DFT results

compound & space group & theory & hyperbolic bandwidth [eV] & interband ε$_{2}$ averaged over 800–2500 nm \\
\hline
LaY$_{2}$Mg$_{3}$Ir$_{2}$Pt & Amm2 & DFT (r2SCAN) & 0.00 & 42 \\
BaPdAgSn$_{2}$ & I$\bar{4}$m2 & DFT (r2SCAN) & 0.00 & 16 \\
La$_{2}$Ir$_{4}$Ga$_{3}$Sn & P$\bar{4}$m2 & DFT (r2SCAN) & 0.00 & 32 \\
Ca$_{3}$Mg$_{4}$Pd$_{4}$ & Immm & DFT (r2SCAN) & 0.00 & 40 \\
tetragonal Al2Au2Tb & No. 129 & DFT (r2SCAN) & 0.00 & 28 \\
SrPd2Al8 & C2/m & DFT (r2SCAN) & 0.00 & 38 \\
Ni$_{5}$Cu$_{2}$Sb & I4/mmm & DFT (r2SCAN) & 0.00 & 51 \\
LaCuGa & P6$_{3}$/mmc & DFT (r2SCAN) & 0.00 & 38 \\
Sr$_{3}$Pd$_{8}$Ag & R3m & DFT (r2SCAN) & 0.00 & 32 \\
Ca$_{4}$MgGa$_{3}$ & P4/mmm & DFT (r2SCAN) & 0.00 & 24 \\
LaYAu$_{2}$ & Amm2 & DFT (r2SCAN) & 0.00 & 42 \\
Ca$_{3}$Au$_{9}$Sb$_{2}$ & Immm & DFT (r2SCAN) & 0.00 & 49 \\